Q: What does LAK on r²SCAN geometries give for a Ga atom (bonded to 6 O; to 5 O without the defect; 2.31 Å from the defect) at interstitial H (charge +1; as a hydroxyl; nearest metals Ga at 2.3 Å, Zn at 2.3 Å, Ga at 2.6 Å, Ga at 2.7 Å and Ga at 2.8 Å) in non-crystalline Ga-Zn oxide of metal composition Ga:Zn = 5:1 (remark: such values missed their lab check; a learned potential made the glass; includes a lasting rearrangement of the glass)?
A: The quadrupole coupling C_Q of ⁷¹Ga is 17.0 MHz.

Q: What does LAK on r²SCAN geometries give for a Ga atom (bonded to 5 O; 3.91 Å from the defect) at an O vacancy holding two H (charge +2; as one H on metal and a hydroxyl; the missing O was bonded to 2 In and 2 Ga; nearest metals Ga at 1.7 Å, In at 2.3 Å, In at 2.4 Å, Ga at 2.6 Å and In at 3.5 Å) in a-InGaZnO (In:Ga:Zn = 3:2:1) (remark: such values missed their lab check; a learned potential made the glass)?
A: The quadrupole coupling C_Q of ⁷¹Ga is -10.9 MHz.

Q: What does LAK on r²SCAN geometries give for a Ga atom (bonded to 4 O; 3.98 Å from the defect) at an O vacancy (charge +2; the missing O was bonded to 2 Ga and 2 Zn; nearest metals Ga at 2.1 Å, Ga at 2.3 Å, Zn at 2.4 Å, Zn at 2.7 Å and Ga at 3.6 Å) in non-crystalline Ga-Zn oxide of metal composition Ga:Zn = 2:1 (remark: such values missed their lab check; a learned potential made the glass; the sign means little, as η is near 1)?
A: The quadrupole coupling C_Q of ⁷¹Ga is 17.7 MHz.

Q: What does LAK on r²SCAN geometries give for a Ga atom (bonded to 4 O; 2.73 Å from the defect) at interstitial H (charge +1; as a hydroxyl; nearest metals Ga at 2.3 Å, Ga at 2.4 Å, Ga at 2.7 Å, Ga at 3.0 Å and Ga at 3.0 Å) in amorphous In-Ga-Zn oxide (In:Ga:Zn = 1:4:1) (remark: such values missed their lab check; a learned potential made the glass)?
A: The quadrupole coupling C_Q of ⁷¹Ga is 21.6 MHz.

Q: What does LAK on r²SCAN geometries give for a Ga atom (bonded to 5 O; to 4 O without the defect; 2.39 Å from the defect) at interstitial H (charge -1; as a hydroxyl; nearest metals Ga at 2.4 Å, Ga at 2.5 Å, Ga at 2.8 Å, Ga at 3.0 Å and Ga at 3.0 Å) in Ga₂O₃ (amorphous) (remark: such values missed their lab check; a learned potential made the glass; metals trap two of the electrons; includes a lasting rearrangement of the glass)?
A: The quadrupole coupling C_Q of ⁷¹Ga is 17.7 MHz.

Q: What does HSE06 on r²SCAN geometries give for a Ga atom (bonded to 5 O; to 4 O without the defect; 2.69 Å from the defect) at an O vacancy holding one H (charge +1; as H on metal; the missing O was bonded to 3 Ga; nearest metals Ga at 1.9 Å, Ga at 2.3 Å, Ga at 2.7 Å, Ga at 2.9 Å and Ga at 2.9 Å) in amorphous In-Ga oxide (In:Ga = 1:2) (remark: such values missed their lab check; a learned potential made the glass)?
A: The quadrupole coupling C_Q of ⁷¹Ga is 21.0 MHz.

Task: estimate the LAK on r²SCAN geometries result for a Ga atom (bonded to 4 O; 3.48 Å from the defect) at an O vacancy holding one H (charge -1; as H on metal; the missing O was bonded to 2 Ga and 1 Zn; nearest metals Ga at 1.4 Å, Ga at 2.0 Å, Zn at 2.0 Å, Ga at 3.3 Å and Ga at 3.5 Å) in non-crystalline Ga-Zn oxide of metal composition Ga:Zn = 1:1 (remark: such values missed their lab check; a learned potential made the glass; metals trap two of the electrons; includes a lasting rearrangement of the glass).
Answer: quadrupole coupling C_Q of ⁷¹Ga -14.8 MHz